Computed values

| formula | system | functional | closest bonding distance of adsorbate C to surface Rh [Å] |
|---|---|---|---|
| aniline adsorbed on clean Rh(111) | adsorbed as the whole molecule, 1.01 per square nanometre | rev-vdW-DF2 | 2.14 |